Simulation summary

AlGa2N3 (space group Imm2, no. 44), +1% (001) biaxial strain; r²SCAN; mean clamped-ion dielectric constant 5.042; static refractive index n(0) averaged over directions 2.245